First-principles data

Calculations on Bi1 K1 Li2 S4 [I-42m] with HSE06 yield an effective mass of electrons of 0.67 mₑ. With PBEsol, we obtain for Be4 Mg2 S3 Se3 [P3m1] a θ_D from elastic constants of 397.9 K. Calculations on MgHgS2 [P3m1] with PBEsol (remark: doubtful) yield a total (electronic + ionic) dielectric constant of 12.0. With r²SCAN, we obtain for Ge2 N8 Pb1 Si3 [R-3m] (remark: without LO-TO splitting) a highest phonon wavenumber at q = 0 (without LO–TO splitting) of 859 cm⁻¹. With PBEsol, we obtain for Ru3 Zn1 [Pmmm] a bulk modulus B of 276 GPa. Calculations on Ba1 Pt2 Zn2 [I4/mmm] with SevenNet-0 (machine-learned potential) (remark: without LO-TO splitting) yield a highest phonon wavenumber at q = 0 (without LO–TO splitting) of 146 cm⁻¹. Calculations on Al1 Mn1 Mo1 W1 [F-43m] (constrained to the WMnFeAl lattice) with r²SCAN yield a mean nearest-neighbour (NN) spacing of 2.519 angstrom and an average distance from the Mo site to its 8 nearest neighbors of 2.519 angstrom. Calculations on In1 Li1 Pd1 Ru1 [F-43m] with PBEsol yield a bulk modulus B of 136 GPa. With PBEsol, we obtain for Ti2PtAl3 [R-3m] an average volume per atom of 15.4 Å^3/atom. With PBEsol, we obtain for Ag1 Pt1 Sb1 [F-43m] an average volume per atom of 20.5 Å^3/atom. Calculations on Ni6Zn2C [Fm-3m] with revTPSS yield a ΔH_f of -0.20 eV per atom. Calculations on Ge3 Sc4 Si1 Ti4 [I4mm] with r²SCAN+SOC yield an average volume per atom of 18.4 Å^3/atom. With rVV10, we obtain for Bi3 S3 Sb1 Te3 [Pm] an average volume per atom of 31.0 Å^3/atom. With r²SCAN, we obtain for Bi1 Cl6 Cs1 Cu2 [R-3] (-3% uniaxial strain parallel to [0001]) a calculated band-gap energy of 2.27 eV. Calculations on Mg1 O2 Zn1 [P4/mmm] (-1.5% uniaxial strain parallel to [110]) with optB88-vdW yield an average volume per atom of 9.8 Å^3/atom. With r²SCAN+D3(BJ), we obtain for AlGaP2 [Pmn21] a largest normal-mode wavenumber at the simulation cell's Brillouin-zone center of 470.1 cm⁻¹ and an alloy formation enthalpy from the P42/mnm parent compounds AlP and GaP of 4.215 meV atom⁻¹.